First-principles data

When tetragonal Fe₄MnPdPt₄Ni₂ (space group P4mm) is calculated with PET-OMat-S (machine-learned potential), the min. optical phonon freq. at Γ (imag. as negative) is 36.41 cm^-1.

When Ru2Ta2C3 (space group C2/m) is calculated with MACE-MPA-0 (machine-learned potential), the min. optical phonon freq. at Γ (imag. as negative) is 93.30 cm^-1.

When tetragonal Hf₅Ni₄Ge (space group P4/mmm) is calculated with PBEsol, the min. optical phonon freq. at Γ (imag. as negative) is 29.16 cm^-1.

We ran PBEsol on CaAsO3 (space group R-3) and found that its min. optical phonon freq. at Γ (imag. as negative) is 35.87 cm^-1, its average high-frequency dielectric constant is 6.336, its energy at which optical absorption first reaches 10 per micrometre is 2.001 eV, its optical reflectance for 589 nm light is 31.77 %, its refractive index at a wavelength of 589 nm is 3.389 and its 589 nm extinction coefficient is 0.776.

We ran rigid-ion Morse (force field) on tetragonal ZnSnO₃ (space group I4/mcm) and found that its min. optical phonon freq. at Γ (imag. as negative) is -260.2 cm^-1.

When C10H8N2S (space group P-1) (at 3 GPa) is calculated with rVV10, the min. optical phonon freq. at Γ (imag. as negative) is 75.24 cm^-1.

When hexagonal LaAuPb (space group P6₃mc) (+2.25% shear strain between [1-100] and [0001]) is calculated with r²SCAN, the min. optical phonon freq. at Γ (imag. as negative) is 51.65 cm^-1.

We ran MACE-MPA-0 (machine-learned potential) on tetragonal MoMnNi₂ (space group I4/mmm) and found that its min. optical phonon freq. at Γ (imag. as negative) is 142.8 cm^-1.

We ran SevenNet-l3i5 (machine-learned potential) on Ni5CuP (space group P4/mmm) and found that its min. optical phonon freq. at Γ (imag. as negative) is 126.0 cm^-1.

We ran PET-MAD-S 1.6 (machine-learned potential) on orthorhombic HfZr₄In (space group Cmmm) and found that its min. optical phonon freq. at Γ (imag. as negative) is 99.34 cm^-1.

When tetragonal Cu₁₂InSn₂ (space group I4/m) is calculated with PET-OMAD-S (machine-learned potential), the min. optical phonon freq. at Γ (imag. as negative) is 82.74 cm^-1.

We ran PET-MAD-S 1.6 (machine-learned potential) on rhombohedral Zr₄InGaC₂ (space group R3̄m) and found that its min. optical phonon freq. at Γ (imag. as negative) is 52.04 cm^-1.

We ran SevenNet-l3i5 (machine-learned potential) on trigonal CoBi₂O₆ (space group P3̄1m) and found that its min. optical phonon freq. at Γ (imag. as negative) is 38.02 cm^-1.

We ran PET-OMat-S (machine-learned potential) on monoclinic Ti₇Ga₂O₆ (space group C2/m) and found that its min. optical phonon freq. at Γ (imag. as negative) is 117.1 cm^-1.

When trigonal Ti₃Hf₃C₄ (space group P3m1) is calculated with MACE-MPA-0 (machine-learned potential), the min. optical phonon freq. at Γ (imag. as negative) is -41.49 cm^-1.

When tetragonal Zr₄Ti₄ZnAg₃ (space group I4mm) is calculated with SevenNet-l3i5 (machine-learned potential), the min. optical phonon freq. at Γ (imag. as negative) is 34.15 cm^-1.

When tetragonal RhCo₂Pt₂Al₅ (space group P4/mmm) is calculated with HSE06 (remark: doubtful), the min. optical phonon freq. at Γ (imag. as negative) is 65.12 cm^-1.

We ran PET-OMat-S (machine-learned potential) on YMnC (space group P42/mmc) (remark: not the ground state) and found that its min. optical phonon freq. at Γ (imag. as negative) is 106.7 cm^-1.

When Ag2PdAuSn2 (space group P4/nmm) is calculated with PBEsol, the min. optical phonon freq. at Γ (imag. as negative) is 30.59 cm^-1.

When tetragonal BaY₂N₂ (space group I4/mmm) is calculated with SevenNet-l3i5 (machine-learned potential), the min. optical phonon freq. at Γ (imag. as negative) is 41.49 cm^-1.

We ran rVV10 on trigonal Zr₄SSe₆Te (space group P3m1) and found that its min. optical phonon freq. at Γ (imag. as negative) is 16.64 cm^-1.

We ran PET-OMat-S (machine-learned potential) on orthorhombic RhNiAl₂ (space group Pmma) and found that its min. optical phonon freq. at Γ (imag. as negative) is 77.98 cm^-1.

We ran MACE-MPA-0 (machine-learned potential) on rhombohedral PtNi₃Cu₃Al (space group R3m) and found that its min. optical phonon freq. at Γ (imag. as negative) is 80.20 cm^-1.

When trigonal Cd₂Pb₃SnS₆ (space group P3m1) is calculated with PET-OMAD-S (machine-learned potential), the min. optical phonon freq. at Γ (imag. as negative) is 33.23 cm^-1.